Calculated properties

Au contact to GaP(110) through H-capped 2-atomic-layer Si by r2SCAN => electron barrier height 1.39 eV
NiSi2 on Si, type B, doped to 3 × 10²⁰ cm⁻³ by r2SCAN => electron barrier height 0.683 eV, Fermi-level depth (in the slab's own bands) 0.00 eV, log10 of the n-type contact resistance-area product -8.49 Ω cm², log₁₀ of the contact resistivity for p-type doping -9.09 Ω cm²
Sc3Si5/Si (1/3 Ga in plane 1, doping 2.5 × 10²⁰ cm⁻³) by LDA => electron barrier height 0.221 eV, work of separation (WoS) 2.96 J m-2, Fermi-level depth (in the slab's own bands) 0.00 eV, log₁₀ of the contact resistivity for p-type doping -8.81 Ω cm²
Ca on 1-plane BeTe on Si(110) by LDA => electron barrier height 0.683 eV, work of separation (WoS) 1.74 J m-2, index of interface behavior S 0.14
Ti/GaP(110) interface with an interlayer of 2 atomic layers of AlP by PBE => electron barrier height 1.74 eV, log10 of the midgap density of states 13.48 per eV and cm², work of separation (WoS) 2.15 J m-2, index of interface behavior S 0.11
Y3Si5/Si (1/3 B in plane 2, doping 3 × 10²⁰ cm⁻³) by r2SCAN => electron barrier height 0.645 eV, Fermi-level depth (in the slab's own bands) 0.00 eV, log₁₀ of the contact resistivity for p-type doping -9.06 Ω cm²
Al/H/2-layer AlP/Si(110) stack by LDA => electron barrier height 0.852 eV, log10 of the midgap density of states 13.46 per eV and cm², work of separation (WoS) 0.853 J m-2
Zr3Si5/Si (1/3 Al in plane 2, doping 1 × 10²⁰ cm⁻³) by PBE => electron barrier height 0.183 eV, work of separation (WoS) 2.50 J m-2, Fermi-level depth (in the slab's own bands) 0.00 eV, log₁₀ of the contact resistivity for p-type doping -7.90 Ω cm²